Simulation summary

Compound  Space group  Case  Method  Remark  Result
amorphous indium gallium zinc oxide with an atomic ratio of In:Ga:Zn = 5:1:6  -  In atom (bonded to 5 O at 2.07 to 2.21 Å), sample 5, generated by quenching, no defect introduced  HSE06 on r²SCAN geometries  such values missed their lab check, which had only other elements; a learned potential made the glass  indium-115 quadrupolar coupling C_Q -220 MHz
a-In-Zn-O (cation ratio In:Zn = 2:1)  -  O atom (bonded to 2 In and 2 Zn; 3.31 Å from the defect) at an O vacancy (charge +2; the missing O was bonded to 2 In and 1 Zn; nearest metals In at 2.4 Å, Zn at 2.6 Å, In at 2.8 Å, In at 3.0 Å and In at 3.1 Å)  r2SCAN  such values missed their lab check; a learned potential made the glass  ¹⁷O quadrupole coupling C_Q (eQV_zz/h) 2.49 MHz; electric-field-gradient (EFG) asymmetry η 0.10
extra O atom at an interstitial site near the amorphous HfO$_2$/amorphous Al$_2$O$_3$ interface  -  5.1 Å inside a-Al$_2$O$_3$ from interface 2, coordinated by 2 O (q = +2) or 3 Al (q = -2)  HISS  one site in one model; shallow levels aren't counted; includes a wider rearrangement of the stack; the defect moves or rebonds away from this site; its depth differs with its charge  thermodynamically stable charge state with E$_F$ at the valence band maximum of amorphous HfO$_2$ 2 e; equilibrium defect charge in the n-type limit, E$_F$ = E$_C$ of amorphous HfO$_2$ -2 e
GaP  -  Pd-on-Ga substitution, total magnetic moment 1 μB for q = -2 and 0 μB for q = -3  DD-r²SCAN  such values missed their lab check  E$_{em}$^vert (e⁻ capture, initial q = -2) 0.16 eV; vertical optical transition energy for electron ionization at q = -3 0.50 eV; E$_{em}$ for hole capture at q = -3 (vertical, if radiative) 1.85 eV; vertical hole photoionization energy of the defect in charge state -2 2.19 eV
aqueous [Ti(HPO4)2(OH)2(H2O)]²⁻  -  distorted octahedral, singlet, ligand bound by 3 phosphoryl O, protonated at phosphoryl O ×2; ligand, in any protonation state: phosphate  ωB97M-V/SMD//B3LYP-D4 with no outer waters  -  minimum WBI(Ti–O_phosphoryl, ligand) 0.43; max Ti–O(phosphoryl, ligand) WBI 0.72; titanium–hydroxo Wiberg bond order (WBO) 1.00; Ti–O(H2O) WBI 0.20
VSi$_2$  P6$_2$22, No. 180  boron trapped by the vanadium vacancy  r²SCAN+rVV10 on rescaled r²SCAN geometries  not checked against measurements  log10 of the vacancy concentration per host atom required to trap 50% of the B at 100 °C -7.0; log10 of the vacancy concentration per host atom required to trap 50% of the B at 400 °C -4.4; log10 of the vacancy concentration per host atom required to trap 50% of the B at 800 °C -3.1
low-density amorphous structure of InGaZnO$_4$ at 5.53 grams per cubic centimetre  -  O atom (neighbours Ga at 1.84 Å (which has 4 O), In at 2.07 Å (5 O), In at 2.15 Å (5 O)), non-defective cell, melt-quench realization 6, spectrum broadened by 1 eV, photon energies calibrated using the experimental ZnO peak  r²SCAN with a full core hole  such values missed their lab check; a learned potential made the glass  oxygen K-edge XAS onset (0.25 Mb cross-section threshold) 531.64 eV; O K-edge XAS centroid (528–548 eV) 538.56 eV; O K-edge XANES peak energy (peak 1 of 5) 534.7 eV; hν at the 2nd of 5 O K-edge absorption maxima 536.5 eV; O K-edge XAS peak energy E$_{peak}$ (3rd of 5) 538.5 eV; 4th peak energy in O K-XANES (of 5 peaks) 544.7 eV
the aqueous reaction H3PO4 + Zn(OH)(TeH)(H2O)2 → Zn(OH)(OP(O)(OH)2)(H2O)2 + TeH2  -  undissociated molecules at 1 mol/L in pure water, no explicit solvent  r²SCAN-D4/SMD//B3LYP-D4  checked against only a few measurements  Δ$_r$G(25 °C) -2.6 kJ mol⁻¹
2H-MoTe2  P63/mmc  Ge on Mo's site, with the pure elements as reservoirs  HSE06  a hybrid suits this metal reservoir poorly; not checked against measurements  defect formation energy ΔH$_D$,q (q = +1, E$_F$ = E$_V$) 2.83 eV; defect formation energy ΔH$_D$,q (q = -1, E$_F$ = E$_V$) 3.72 eV; defect formation energy ΔH$_D$,q (q = -2, E$_F$ = E$_V$) 4.83 eV
TiN(111) with a complete NH monolayer at the would-be N positions  -  In atom (in C2H6In; bonded to 2 C, and to 2 N of the surface) of the adsorbed product of the step N-H* + InMe3 → N-InMe2* + CH4, adsorbed at a surface density of 1.08 × 10¹⁴ per cm²  PBEsol ΔSCF on r²SCAN+rVV10 geometries  not checked against measurements; an idealized termination; the product may have lower forms; the hole is probably overscreened in this small cell  work-function-corrected In 3d5/2 core-level shift relative to In bonded to 3 C in gaseous InMe3 (adsorbate-free surface Φ added) -3.35 eV
amorphous indium gallium zinc oxide with an atomic ratio of In:Ga:Zn = 2:1:2  -  O atom (bonded to 2 In and 1 Ga; 2.62 Å from the defect) at interstitial H (charge -1; as H on metal; nearest metals In at 1.8 Å, In at 2.2 Å, Ga at 2.7 Å, Zn at 2.8 Å and Ga at 2.9 Å)  LAK on r²SCAN geometries  such values missed their lab check; a learned potential made the glass; usually not the lowest form at this charge  ¹⁷O quadrupole coupling C_Q (eQV_zz/h) 4.57 MHz
amorphous In-Zn oxide (In:Zn = 1:1)  -  Zn atom (bonded to 5 O; to 4 O without the defect; 2.62 Å from the defect) at interstitial H (charge +1; as a hydroxyl; nearest metals Zn at 2.5 Å, Zn at 2.6 Å, Zn at 2.6 Å, In at 2.6 Å and In at 2.8 Å)  HSE06 on r²SCAN geometries  such values missed their lab check; a learned potential made the glass  ⁶⁷Zn quadrupolar coupling constant C_Q 13.5 MHz
(100) surface of Si$_{0.5}$Ge$_{0.5}$ with each dimer capped by OH at silicon and H at germanium, the groups alternating sides along the row  -  surface Si atom (bonded to Si and 2 Ge, and to Si of the adsorbate; 1.6 Å below the adsorbate-free surface's top heavy atom) beside reacted Si2H6 (split into SiH3 (on Si) and H4OSi (with OH from the slab, with no bond to the surface)), adsorbed at a surface density of 0.82 × 10¹⁴ per cm²  PBEsol ΔSCF on r²SCAN+rVV10 geometries  its lab check passed, but had no case like this; one random arrangement of the alloy; other products may be lower  Si 2p3/2 core-level binding energy (CLBE, from the surface's pre-adsorption vacuum level, aligned to one measured peak) 103.80 eV; Si 2p3/2 core-level shift with respect to the substrate line 0.04 eV
polar orthorhombic Hf$_{0.25}$Zr$_{0.75}$O$_2$ (space group 29) with cation-site Al at 6.25% and compensating O vacancies on 1.56% of the O sublattice  -  at zero stress, single quasirandom Zr$_{23}$Hf$_7$Al$_2$O$_{63}$ supercell without domain walls, tensor axes: 1 long axis, 3 along P (P = 0 in fluorite)  r²SCAN+rVV10  functionals disagree widely  clamped-ion contribution to the piezoelectric constant e33 0.55 C/m2; internal-relaxation part of the piezoelectric stress coefficient e33 -1.92 C/m2
β-Si$_3$N$_4$(0001) with NH$_2$ and NH coverages of 6.0 and 6.0 nm⁻²  -  band of the skeletal bend at C bonded to three C and Hf (mixed with the skeletal bend at CH bonded to two C and Hf; the lower in wavenumber of 2 such; 4 modes per cell) at the reacting site after the step N-H* + Hf(MeCp)2Me(OMe) → N-Hf(MeCp)2(OMe)* + CH4, 1.5 nm² supercell  PBEsol  not checked against measurements; the product may have lower forms; less sure, as it couples to atoms that were held  infrared band strength per cell for out-of-plane polarisation 2.1 km/mol
HNMe2 adsorbed on bare tetragonal SrTiO3(001), TiO2-ended  -  coverage 0.83 × 10¹⁴ cm⁻², molecular state  rev-vdW-DF2//r²SCAN+rVV10  the real surface's reconstruction is left out  adsorption energy E$_{ads}$ (negative = exothermic) -1.40 eV
the aqueous oxidation of the Ge-Si bond of Ge(SiH3)3-SiH3 (a cluster model of SiGe) by ClO⁻  -  3 further explicit waters, etchant at 1 mol/L, an alternative to the lowest path found, one-step oxidation  PBE0-D3(BJ)/SMD//B3LYP-D4  this method missed its lab check; only the oxidant's O transfer was searched, and its Cl transfer may be much faster; ωB97M-V's barriers for Ge and SiGe are far above those from measured etch rates  effective activation Gibbs energy at 25 °C (maximum rise above the lowest preceding minimum, reactants included) 58.7 kJ mol⁻¹
gas-phase proton-transfer reaction SiBr$_2$(OCH$_3$)$_2$ + CH$_3$OH → SiBr(OCH$_3$)$_3$ + HBr  -  -  r²SCAN-D4//ωB97X-D3(BJ)  the same calculation in ωB97M-V missed its lab check on activation energies  Δ‡H at 298 K (singlet PES, referenced to separated reactants) 37.9 kJ mol⁻¹
zinc-blende GaAs  F-43m  Sn on Ga's site next to a vacancy of Ga, charge 0, spin 1, about Cs symmetry, nucleus: Ga with 4 As at 2.44 to 2.47 Å, 4.58 Å from the atom with the most spin, mean of 2 alike  HSE06  probably depends on the cell's size; the isotropic part lacks core polarization  ⁶⁹Ga principal hyperfine coupling constant (smallest in magnitude) -19.4 MHz; ⁶⁹Ga principal hyperfine coupling constant (second largest in magnitude) -22.4 MHz; largest-magnitude principal value of the ⁶⁹Ga hyperfine tensor -23.7 MHz
amorphous indium gallium zinc oxide with an atomic ratio of In:Ga:Zn = 2:3:1  -  In atom (with a share of the trapped electrons; neighbours O at 2.18, 2.21, 2.22 and 2.22 Å; H at 2.14 Å; nearest metal Ga at 2.60 Å; 1.55 Å from the defect) at an O vacancy holding one H (charge -1; as H on metal; the missing O was bonded to 1 In, 2 Ga and 1 Zn; nearest metals In at 1.6 Å, Ga at 2.0 Å, Ga at 2.1 Å, Zn at 2.7 Å and Ga at 3.5 Å)  r2SCAN  not checked against measurements; a learned potential made the glass; it may ionize in a larger cell; metals trap two of the electrons, and in HSE06 such forms are almost never as stable as charge +1; without the cell's charged background, about 0.2 eV higher per unit of positive charge; with the core hole its sign may differ  In 1s XPS binding energy shift (initial-state approximation) referenced to the mean of all In sites in the defect-free film -0.10 eV; initial-state ΔBE(In 1s) vs. the same atom without the defect 0.14 eV
amorphous In-Ga oxide (In:Ga = 2:1)  -  In atom (bonded to 6 O at 2.09 to 2.31 Å), defect-free, quenched sample 5  r2SCAN  such values missed their lab check, which had only other elements; a learned potential made the glass  indium-115 quadrupolar coupling C_Q 157 MHz; electric-field-gradient (EFG) asymmetry η 0.40
ZnO:Sn with compensating cation vacancies, layered hexagonal with the layers fixed flat, cation-site fractions 4.17% Sn and 4.17% vacant  -  no applied stress, one SQS realization with cell contents Zn$_{44}$Sn$_2$O$_{48}$  LDA  not checked against measurements  ΔE vs. wurtzite (B4) 73.9 meV per formula unit
amorphous indium gallium zinc oxide with an atomic ratio of In:Ga:Zn = 3:2:1  -  12 Zn atoms, sample 8, generated by quenching, no defect introduced  r2SCAN  such values missed their lab check; a learned potential made the glass  mean absolute ⁶⁷Zn quadrupolar coupling constant C_Q over all sites 20.1 MHz; mean absolute ⁶⁷Zn C_Q of the 8 ZnO4 sites 21.8 MHz; mean absolute ⁶⁷Zn C_Q of the 4 ZnO5 sites 16.6 MHz
fluorinated α-Al$_2$O$_3$(0001) with 15.3 F/nm²  -  ligand transfer F* + SiCl4 → Cl* + SiFCl3, which hands Cl to a top Al atom (originally bonded to 3 O and 3 F; already with 2 Cl in place of as many F), surface unit cell of 1.37 nm²  ωB97M-V//r²SCAN+rVV10  not checked against measurements; a surface atom is also pulled from its site  reaction energy with products still adsorbed, relative to the separated reactants 1.22 eV
one F atom on freestanding h-BN monolayer with a V_B defect having its 3 rim sites occupied by substitutional O  -  as landed  r²SCAN+rVV10  -  computed E$_g$ at Γ (71-atom periodic sheet) 0.20 eV
scandium segregated at the Mo(001)∥TiN(001) coincidence interface  -  A = 0.79 nm² per solute, coincidence lattice of 8:9 surface meshes, azimuthal rotation 45°, TiN strained by -0.7% and -0.7%  PBEsol  the same calculation in r2SCAN missed its lab check; an idealized interface, with no sites tried inside the TiN  Rice-Wang change in work of separation per solute atom, solute on the TiN fracture surface (negative if embrittling) 3.04 eV
reaction Zr(CH3O)(MeCp)2(CH3)* → Zr(MeCp)2(CH3)* + CH3O* on Al-terminated D023-ZrAl3(110)  -  -  RPBE//rev-vdW-DF2  this method puts whole depositions too far uphill  energy of reaction with all species adsorbed separately -0.53 eV
Bi adatom at a close-packed Cu(100) step  -  -  RPBE  the same calculation in r2SCAN+rVV10 missed its lab check on barriers  E$_a$ for hopping on the upper terrace 0.502 eV; diffusion barrier for hopping along the lower step edge 0.208 eV; hopping barrier for interlayer transport down the step, measured from the upper-edge site 0.931 eV; excess energy of the hop-down transition state over the terrace-hop transition state 0.370 eV; step-descent barrier by exchange, from the upper step edge 0.510 eV; Ehrlich–Schwöbel barrier via atomic exchange (saddle-point energy at the step minus that on the terrace) -0.050 eV
Zn-doped rock-salt MgO (1 Zn replacing Mg in 16 formula units)  -  stress-free, space group Im-3m, pseudocubic axes a ≤ b ≤ c, single domain at 0 K and fixed strain  r²SCAN+rVV10 with PBEsol's Born charges and ε∞  not checked against measurements; r2SCAN+rVV10 misses the rise in permittivity seen in real (Be,Mg)O films  large-signal ε$_r$ (E ∥ c, ±1 MV/cm) 9.96; P$_{ind}$ along c (E = 1 MV/cm) 0.79 μC/cm²; c-axis energy storage density (ESD) at 1 MV/cm 0.40 J/cm³
intact Si-N bond near the interface of nitrogen-treated SiO$_2$ on Si(001)  -  1.5 Å into the amorphous SiO2 from interface 1, total charge 0, reaction: Si-N + NH3 → Si-NH2 + H-N  RPBE  one path at one site in one model; the bonds that change differ from those named; not checked against measurements  ΔE$_{IS}$ vs. neutral site + NH$_3$(g) 2.24 eV; energy of the transition state with respect to the neutral site plus free NH$_3$ 2.99 eV; relative energy of the final state (zero: separated neutral site and NH$_3$ gas molecule) 2.69 eV
TaAl$_3$  I4/mmm, No. 139  D0₂₂, uniaxial deformation normal to (110) with the transverse lattice clamped  r2SCAN  -  effective elastic modulus of the slowest sound wave at tensile strain ε = 18% 18.0 GPa
pre-reactive complex for gas-phase ligand exchange between AlH(CH$_3$)$_2$ and SiH(CH$_3$)$_3$ to form AlH$_2$(CH$_3$) and Si(CH$_3$)$_4$  -  singlet state  ωB97X-D3(BJ)  -  Al–C distance (bond broken in the reaction) 1.96 Å; Al-C Mayer bond order (bond broken by the reaction) 1.06; Si–H distance (bond broken in the reaction) 1.52 Å; Si-H Mayer bond order (bond broken by the reaction) 0.72; r_Al–H (bond formed during the reaction) 1.91 Å; MBO of the Al–H bond that forms in the reaction 0.20